First-principles data

Crystal  Symmetry  Functional  Largest paramagnetic-state d-shell local moment at long times [μB]  Maximum instantaneous local moment of a d shell [μB]  Effective mass enhancement
Sr2CuS2O  Immm  PBEsol+DMFT  0.014  0.407  1.004